With r2SCAN+U, we obtain for the magnesium indium tungsten oxide Mg$_{2}$InWO$_{6}$ [P1] a W a-axis RMS displacement at 298 K of 0.055 Å, an rms vibrational amplitude of W in the b direction at 298 K of 0.054 Å, an rms displacement of W along c at 298 K of 0.055 Å, an O a-axis RMS displacement at 298 K of 0.072 Å, an rms vibrational amplitude of O in the b direction at 298 K of 0.073 Å and an rms displacement of O along c at 298 K of 0.076 Å.
Calculations on the Ta/Ga$_{2}$AsSb(001) interface with r²SCAN yield an energy per unit interface area of 0.28 J/m^2.
Calculations on intermetallic Pd$_{5}$Pt [C2/m] with r2SCAN + spin-orbit coupling yield a MAE per unit volume of 2.02 MJ/m³, a magnetic anisotropy energy (MAE) of 0.19 meV per magnetic atom, an anisotropy field of 15 T, a magnetic hardness parameter of 4.59 and an upper bound on (BH)_max of 24 kJ/m³.
Calculations on Y2PtSi [Amm2] with r²SCAN yield a Pt-site V$_{zz}$ of 38.3 ×10²¹ V/m² and an EFG asymmetry parameter η at the Pt site of 0.11.